Within HSE06 (relaxed in HSE06), an O vacancy in amorphous In2O3 (Fermi level at the conduction band minimum, against ½O2) (remark: a learned potential made the glass; not checked against measurements) is found to have a σ over samples of min E_f + Em (long-range), charge +2 of 0.27 eV.
An O atom (bonded to 4 Zn; 3.60 Å from the defect) at an O vacancy holding two H (charge +2; as one H on metal and a hydroxyl; the missing O was bonded to 4 Zn; nearest metals Zn at 2.0 Å, Zn at 2.3 Å, Zn at 2.3 Å, Zn at 2.3 Å and Zn at 3.5 Å) in amorphous 1:1:4 indium-gallium-zinc oxide was studied in HSE06 on r2SCAN geometries (remark: such values missed their lab check; a learned potential made the glass), where its electric quadrupole coupling constant C_Q of the O-17 nucleus equals -2.44 MHz.